Calculated properties

Kr in Pm-3n | SevenNet-l3i5+D3(BJ) (machine-learned potential) | lowest optical phonon at the zone centre (negative if imaginary): 14.47 cm⁻¹
MgHgTe2 in P-4m2, No. 115, under biaxial strain of -0.5% in the (001) plane | r2SCAN meta-GGA | lowest optical phonon at the zone centre (negative if imaginary): 30.46 cm⁻¹
K3Ta2PO9 in P-3m1, No. 164 | MACE-MPA-0 (machine-learned potential) | lowest optical phonon at the zone centre (negative if imaginary): 118.9 cm⁻¹
NaBeAs in P-6m2, No. 187 | r2SCAN meta-GGA | lowest optical phonon at the zone centre (negative if imaginary): 127.4 cm⁻¹
HfRuCuSi2 in I-4m2, No. 119 | DFT (PBEsol) | lowest optical phonon at the zone centre (negative if imaginary): 118.3 cm⁻¹
Sr2CoRuFe2Si4 in C222, No. 21 | MACE-MPA-0 (machine-learned potential) | lowest optical phonon at the zone centre (negative if imaginary): 104.7 cm⁻¹
MgZnGa in F-43m, No. 216 | DFT (PBEsol) | lowest optical phonon at the zone centre (negative if imaginary): 154.5 cm⁻¹ | electron-phonon coupling constant λ: 0.370 | electrons' mean free path at 300 K: 15.21 nm
MgGeN2 in Cm, No. 8 | SevenNet-l3i5+D3(BJ) (machine-learned potential) | lowest optical phonon at the zone centre (negative if imaginary): 138.2 cm⁻¹
Hf2GeN4 in I-42d, +1.2% uniaxial strain along [001] | r2SCAN meta-GGA | lowest optical phonon at the zone centre (negative if imaginary): 79.22 cm⁻¹ | mean electronic relative permittivity: 6.838 | long-wavelength refractive index (mean over directions): 2.615 | birefringence (extraordinary less ordinary index): 0.107
Be2Zn3STe4 in R3m, No. 160 | r2SCAN meta-GGA | lowest optical phonon at the zone centre (negative if imaginary): 32.76 cm⁻¹ | mean electronic relative permittivity: 7.095 | long-wavelength refractive index (mean over directions): 2.664
MoPt2 in Immm, No. 71, under biaxial strain of +0.8% in the (100) plane | PET-OMat-S (machine-learned potential) | lowest optical phonon at the zone centre (negative if imaginary): 96.72 cm⁻¹
Cu2CdSiSTe2Se in Cm, No. 8 | r2SCAN meta-GGA | lowest optical phonon at the zone centre (negative if imaginary): 44.94 cm⁻¹
B3N2P in C222, at 1.5 GPa | r2SCAN meta-GGA | lowest optical phonon at the zone centre (negative if imaginary): 371.7 cm⁻¹ | mean lattice thermal conductivity at 300 K: 89.42 W/(m K) | mean lattice thermal conductivity at 300 K with a single isotope of each element: 94.95 W/(m K)
Ta4W in R-3m, No. 166 | DFT (PBEsol) | lowest optical phonon at the zone centre (negative if imaginary): 130.2 cm⁻¹
GaSbAs2 in R-3m, No. 166, lattice fixed to that of GaAlAs2 | DFT (PBEsol) | lowest optical phonon at the zone centre (negative if imaginary): 136.9 cm⁻¹ | resistivity from phonons at 300 K (in the basal plane): 5.570 μΩ cm | resistivity from phonons at 300 K (along c): 5.067 μΩ cm | electron-phonon coupling constant λ: 0.380 | electrons' mean free path at 300 K: 16.57 nm
MoN2F4 in P-1, No. 2 | vdW-DF2 (remark: doubtful: the result may have an error that comes from the set-up or the analysis) | lowest optical phonon at the zone centre (negative if imaginary): -854.4 cm⁻¹